First-principles data

A surface Ru atom (bonded to H and 9 Ru, and to C of the adsorbate; level with the adsorbate-free surface's top heavy atom; one of 2 alike) beside the adsorbed product of the step ZnEt2 → ZnEt* + Et* on clean Ru(0001) (adsorbed at a surface density of 0.99 × 10¹⁴ per cm²) was studied in r2SCAN on r2SCAN+rVV10 geometries (remark: the product may have lower forms), where its Bader charge of Ru (ground state) equals 0.05 e and its Bader charge of Ru (with the core hole, counting its charge) equals -0.23 e.
A surface Ru atom (bonded to 6 Al and 4 Ru, and to Cl of the adsorbate; 0.1 Å above the adsorbate-free surface's top heavy atom; one of 2 alike) beside reacted AlCl3 (split into AlCl2 (on Ru) and Cl (on Al and Ru)) on bare RuAl(110) (coverage 1.00 per nm²) was studied in r2SCAN on r2SCAN+rVV10 geometries (remark: other products may be lower), where its Bader charge of Ru (ground state) equals -1.53 e and its Bader charge of Ru (with the core hole, counting its charge) equals -1.40 e.